* Nb2Rh5Pt5(100) [C2/m], 5.2 Å thick layer: HSE06 electron work function 4.71 eV